Computed values

GeNi2 (P63/mmc, #194), +2% biaxial strain in the (0001) plane, other dimensions held
functional: HSE
remark: without LO-TO splitting
highest zone-center phonon frequency: 265 cm⁻¹

K2S4SnTh (P2/m, #10)
functional: HSE
remark: doubtful: it includes the strain energy of another functional's geometry
formation energy: -1.50 eV per atom

B8Ta3Zn (P6/mmm, #191)
functional: GGA-PBEsol
remark: without LO-TO splitting
highest zone-center phonon frequency: 854 cm⁻¹

Cd4Mg2SSe3Te2 (C2, #5)
functional: GLLB-SC
theoretical smallest direct gap: 1.939 eV

Hg3PbS3Te (Pmn21)
functional: LDA
mean electron effective mass: 0.32 electron masses

Ag2PdPt5 (Immm, #71)
functional: GGA-PBEsol
remark: without LO-TO splitting
highest zone-center phonon frequency: 222 cm⁻¹

Cl6GeRbSc (P312, #149), -0.75% biaxial strain in the (10-10) plane
functional: MACE-MPA-0 (machine-learned potential)
volume: 32.7 Å³ per atom

ZrSi2C3 (Imm2)
functional: HSE
longest distance from C to its first shell of neighbours: 2.144 Å